Computed values

r2SCAN+rVV10 predicts that an unsupported 5-cation-layer slab model of the (111) surface of cubic fluorite CeO2 (Fm-3m) (3 NH3 adsorbed on each surface per 51 Å² cell) (remark: not checked against measurements) has a surface stress f along the 7.67 Å cell axis (f > 0 for tension) of 2.92 N/m, an in-plane surface stress normal to the 7.67 Å lattice vector (positive = tensile) of 3.03 N/m and a magnitude of the surface stress fxy (x along the 7.67 Å cell edge) of 0.03 N/m.